First-principles data

HSE06 at r2SCAN's lattice gives the H_i–Si_In pair in bixbyite In2O3 [Ia-3] (charge +2, C1 symmetry, local vibrational mode: the highest of 7, mainly a stretch of O-H) (remark: rough, as the stretch pulls hard on its neighbours) an ω_harm of 3465 cm⁻¹. r2SCAN+rVV10 gives the band of the antisymmetric C-H stretch of CH3 bonded to N (the 2nd highest in wavenumber of 3 such; one mode per cell) at the reacting site after the step O-H* + Mo(NtBu)2(NMe2)2 → O-Mo(NtBu)2(NMe2)* + HNMe2 on Q³ α-cristobalite SiO2(101) surface (4.9 SiOH nm⁻²) (1.6 nm² cell) (remark: such values missed their lab check in r2SCAN+rVV10; the product may have lower forms) a harmonic vibrational wavenumber ν̃ of 3079 cm⁻¹, an anharmonic frequency (Morse estimate) of 2944 cm⁻¹ and an ω_harm (D in place of H) of 2281 cm⁻¹. DFT-PBEsol predicts that the band of the Mo-O stretch of O bonded to Al and Mo (mixed with the bend of OH bonded to Mo; one mode per cell) at the reacting site after the step O-MoF5* + H2O → O-MoF4(OH)* + HF (earlier: MoF6 binds at O-H and loses F as HF) on hydroxylated alpha-Al2O3 (0001) carrying 15.3 × 10¹⁴ bridging OH/cm² (1.4 nm² cell) (remark: such values missed their lab check in r2SCAN+rVV10; the product may have lower forms) has a harmonic vibrational wavenumber ν̃ of 871 cm⁻¹. r2SCAN+rVV10 predicts that a gain peak (mostly the antisymmetric deformation of CH3 bonded to C) in the infrared difference spectrum (after less before, reacting groups only, field normal to the surface, 20 cm-1 line width) of the step N-H* + Hf(NEtMe)4 → N-Hf(NEtMe)3* + HNEtMe on β-Si3N4(0001) with 6.0 NH2 and 6.0 NH per nm² (1.5 nm² cell) (remark: such values missed their lab check in r2SCAN+rVV10; the product may have lower forms) has a harmonic vibrational wavenumber ν̃ of 1493 cm⁻¹. DFT-r2SCAN predicts that interstitial H next to interstitial N in monoclinic HfO2 [P21/c] (charge 0, C1 symmetry, local vibrational mode: the 2nd highest of 4, a bend or wag of H across its bond to N) has an ω_harm of 1460 cm⁻¹, a harmonic vibrational frequency of the deuterated defect (H → D) of 1077 cm⁻¹, a harmonic frequency ω with nitrogen-15 substituted for the defect's nitrogen-14 atom of 1457 cm⁻¹ and a harmonic frequency ω with an O atom 1.48 Å away from the defect's N labeled as ¹⁸O instead of ¹⁶O of 1457 cm⁻¹. PBEsol at r2SCAN's lattice predicts that the H_i–V_Al pair in wurtzite AlN [P6_3mc] (charge 0, Cs symmetry, local vibrational mode: the highest of 3, mainly a stretch of N-H) (remark: the ground state's spin is unsure) has an ω_harm of 3222 cm⁻¹. ωB97X-D3(BJ) predicts that gaseous NH2⁺ (triplet, cation of: amino radical) has an ω_harm (mode 1 of 3, numbered by increasing wavenumber) of 713 cm⁻¹, an ω_harm (mode 2 of 3, numbered by increasing wavenumber) of 3228 cm⁻¹ and an ω_harm (mode 3 of 3, numbered by increasing wavenumber) of 3483 cm⁻¹. DFT-r2SCAN predicts that Si on Ga's site next to a vacancy of Ga in InGaZnO4 [P2/m] (Ga and Zn ordered in rows, charge -2, C1 symmetry, local vibrational mode: the 4th highest of 4, mainly a stretch of O-Si) (remark: its lab check passed, but had no case like this) has an ω_harm of 797 cm⁻¹, a harmonic frequency with the defect's ²⁸Si replaced by ³⁰Si of 788 cm⁻¹ and a harmonic frequency ω with an O atom 1.68 Å away from the defect's Si labeled as ¹⁸O instead of ¹⁶O of 771 cm⁻¹. DFT-r2SCAN predicts that the C_i–Al_Si pair in 4H-SiC (4H polytype, charge 0, Cs symmetry, local vibrational mode: the 2nd highest of 2, in a phonon gap) (remark: its lab check passed, but had no case like this) has an ω_harm of 721 cm⁻¹ and a harmonic LVM frequency (defect carbon as ¹³C instead of ¹²C) of 715 cm⁻¹. r2SCAN+rVV10 predicts that the band of the rock of AsH2 bonded to Si (one mode per cell) at the reacting site after the step AsH3(g) → AsH2* + H* (at the two atoms of one dimer (bare Si and bare Si)) on clean Si0.5Ge0.5(001)-2×1 (2.5 nm² cell) (remark: the product may have lower forms) has a harmonic vibrational wavenumber ν̃ of 631 cm⁻¹ and an ω_harm (D in place of H) of 464 cm⁻¹. DFT-PBEsol predicts that the band of the bend of GeH bonded to Ge and two Si (2 modes per cell) at the reacting site before the step Cl* + H* → HCl(g) (at two bonded surface atoms (Ge-Cl and Ge-H)) on Si(110) surface with all other sites capped by H (1.3 nm² cell) has a mean harmonic wavenumber weighted by IR intensity of 542 cm⁻¹. PBEsol at r2SCAN's lattice predicts that Si on Y's site in cubic Y2O3 [Ia-3] (charge +1, C2 symmetry, local vibrational mode: the 2nd highest of 4) (remark: its lab check passed, but had no case like this) has an ω_harm of 736 cm⁻¹. ωB97X-D3(BJ) predicts that gaseous SiCl2I⁺ (singlet, cation of: dichloroiodosilyl radical) has an ω_harm (mode 1 of 6, numbered by increasing wavenumber) of 134 cm⁻¹, an ω_harm (mode 2 of 6, numbered by increasing wavenumber) of 161 cm⁻¹, an ω_harm (mode 3 of 6, numbered by increasing wavenumber) of 218 cm⁻¹, an ω_harm (mode 4 of 6, numbered by increasing wavenumber) of 354 cm⁻¹, an ω_harm (mode 5 of 6, numbered by increasing wavenumber) of 671 cm⁻¹ and an ω_harm (mode 6 of 6, numbered by increasing wavenumber) of 744 cm⁻¹. DFT-PBEsol gives the band of the antisymmetric C-H stretch of CH2 bonded to C and N (2 modes per cell) at the reacting site after the step O-H* + Hf(NEtMe)4 → O-Hf(NEtMe)3* + HNEtMe on fully passivated Ge(100)-2×1 with one OH on each dimer atom along one side of the row and one H on each along the other (1.3 nm² cell) (remark: the product may have lower forms) a mean harmonic wavenumber weighted by IR intensity of 2863 cm⁻¹. ωB97X-D3(BJ) predicts that gaseous BFI2⁺ (doublet, rearranged, cation of: fluorodiiodoborane) has an ω_harm (mode 1 of 6, numbered by increasing wavenumber) of 124 cm⁻¹, an ω_harm (mode 2 of 6, numbered by increasing wavenumber) of 229 cm⁻¹, an ω_harm (mode 3 of 6, numbered by increasing wavenumber) of 376 cm⁻¹, an ω_harm (mode 4 of 6, numbered by increasing wavenumber) of 398 cm⁻¹, an ω_harm (mode 5 of 6, numbered by increasing wavenumber) of 615 cm⁻¹ and an ω_harm (mode 6 of 6, numbered by increasing wavenumber) of 1479 cm⁻¹. rev-vdW-DF2 gives the band of the rock of GeH3 bonded to Si (mixed with the motion of the slab's own bonds; 2 modes per cell) at the reacting site after the step GeH4(g) → GeH3* + H* (at the two atoms of one dimer (bare Si and bare Si)) on clean Si0.75Ge0.25(001)-2×1 (2.4 nm² cell) (remark: the product may have lower forms) a mean harmonic wavenumber weighted by IR intensity of 451 cm⁻¹.